Within PBEsol, the (110) surface of Cs2ScAgF6 (Fm-3m) (12.6 Å film) is found to have a surface energy γ of 0.31 J/m².
Within PBEsol, RhBi2 (P-1) is found to have a density of states within about 0.4 eV of the Fermi energy of 0.347 states/eV per atom.
Fe replacing B in c-BN (on 1 of 27 sublattice sites) was studied in WC, where its total spin magnetic moment of the cell equals 4.946 μ_B and its largest local spin magnetic moment μ_spin equals 3.429 μ_B.
Within HSE06, a (112̄0) slab of hexagonal Hf₂N₂Se (P6₃/mmc) (d_slab = 7.2 Å) is found to have a calculated lowest direct bandgap of 2.466 eV.